First-principles data

HISS run on monoclinic HfO2 [P21/c], W on Hf's site next to interstitial H, net spin 2 μB at charge -1 and 1 μB at charge -2, in a metastable form at charge -2 (remark: such values missed their lab check) finished: vertical defect-to-conduction-band transition energy, initial charge -2 = 1.50 eV